Calculated properties

vdW-DF-cx gives Mg4La3Sr (space group No. 141) (remark: doubtful: it includes the strain energy of another functional's geometry) an energy relative to the P4/mmm order of -1.426 meV/atom. HSE06 gives Ag4Be2SiGeSe8 (space group No. 38) (remark: doubtful: it includes the strain energy of another functional's geometry) an energy of formation of -0.42 eV/atom. LDA gives Co3Si (space group Pm-3m) a density of states within about 0.2 eV of the Fermi level of 1.587 states/eV per atom, a mean Fermi velocity of 1.722 10⁵ m/s, a spin polarisation near the Fermi level of -32.96 % and a largest spin moment on one atom of 0.411 μB. PET-OMat-S (machine-learned potential) gives W6PtRh (space group P4/mmm) a volume of 15.8 Å³/atom.